Calculated properties

bare Ru(0001) surface versus a methylated amorphous SiO₂ surface used to model SiOCH, with 2.8 Si-CH₃ and 1.4 OH per nm², initial uptake of tricarbonyl(1,3-cyclohexadiene)ruthenium after the inhibitor 3-hexyne (100 Pa; a layer with a one-molecule gap in each cell wherever it stays), at 10 Pa precursor / transition-state theory on r²SCAN+rVV10 (no better than guessing on published processes) (remark: this method missed its lab check on sticking probabilities; first steps on ideal surfaces, not a film's selectivity; one patch of a glass that a learned potential made; the limits are for a further step that takes 1 s or no time; the slab may have a lower form; this approach missed its lab check on selectivity; uptake on Ru(0001) is rough) / lower limit of log10 of the uptake-rate ratio Ru(0001)/SiOCH at 150 °C: 9.0 / lower limit of log10 of the uptake-rate ratio Ru(0001)/SiOCH at 250 °C: 7.1 / lower limit of log10 of the uptake-rate ratio Ru(0001)/SiOCH at 350 °C: 5.8 / upper bound of log_10(r_Ru(0001)/r_SiOCH), r = uptake rate, at 150 °C: 10.0 / upper bound of log_10(r_Ru(0001)/r_SiOCH), r = uptake rate, at 250 °C: 9.1 / upper bound of log_10(r_Ru(0001)/r_SiOCH), r = uptake rate, at 350 °C: 7.3